NbRuSi (P-6m2) | rMS-RPBEl | cell volume per atom 14.7 Å³ per atom